{"compound": "barium platinum chloride (BaPtCl6)", "space_group": "No. 15", "system": "H in an interstitial position (H_i)", "method": "DD-RSH-CAM", "E(+/0) - E_VBM [eV]": 2.96, "E_CBM - E(+/0) [eV]": 1.67, "E(0/-) - E_VBM [eV]": 3.71, "E_CBM - E(0/-) [eV]": 0.92}
{"compound": "ordered Hg0.5Zn0.5Se", "space_group": "No. 122", "system": "Se vacancy defect (Vac_Se)", "method": "r2SCAN+rVV10 with HSE06 band edges", "E(2+/0) - E_VBM [eV]": 0.50, "E_CBM - E(2+/0) [eV]": 0.50}
{"compound": "rubidium praseodymium telluride (RbPrTe4)", "space_group": "No. 125", "system": "(101) surface, Te-terminated, with Te beneath, from the bulk band edges", "method": "r2SCAN+rVV10", "remark": "4f levels left out", "E_vac − E_VBM [eV]": 4.21}
{"compound": "BiVO4", "space_group": "Pbcn", "system": "Bi vacancy, in the growth that favours it most", "method": "r2SCAN with HSE06 band edges", "remark": "further charges may be stable", "energy of formation for net charge +3 with the electron chemical potential at the VBM [eV]": 2.32, "energy of formation for net charge +2 with the electron chemical potential at the VBM [eV]": 2.83, "energy of formation for net charge +1 with the electron chemical potential at the VBM [eV]": 3.67, "energy of formation for net charge 0 with the electron chemical potential at the VBM [eV]": 4.93, "energy of formation for net charge -1 with the electron chemical potential at the VBM [eV]": 6.14, "energy of formation for net charge -3 with the electron chemical potential at the VBM [eV]": 7.65}
{"compound": "monoclinic ZrO2", "space_group": "P21/c", "system": "Ge on Zr's site next to Hf on Zr's site", "method": "DFT (r2SCAN)", "metastable E(0/-) - E_VBM [eV]": 3.23, "metastable E(-/2-) - E_VBM [eV]": 2.84}
{"compound": "orthorhombic SrSnO3", "space_group": "Pnma", "system": "Sr vacancy", "method": "r2SCAN with HSE06 band edges", "number of unpaired electrons per defect of charge +2": 2, "number of unpaired electrons per defect of charge +1": 1, "number of unpaired electrons per defect of charge 0": 0.00, "number of unpaired electrons per defect of charge -1": 1, "number of unpaired electrons per defect of charge -2": 0.00}
{"compound": "Ba2GeSb4S10", "space_group": "P42/mbc", "system": "K on Ba's site, in the growth that favours it most", "method": "r2SCAN+rVV10 with HSE06 band edges", "ΔH_f (E_F = E_VBM + E_g/2) [eV]": -0.01}
{"compound": "barium yttrium indium sulfide (Ba2YInS5)", "space_group": "No. 36", "system": "(100) surface, Ba2YInS5-terminated, with Ba2YInS5 beneath", "method": "r2SCAN+rVV10", "surface formation energy [J/m2]": 1.00}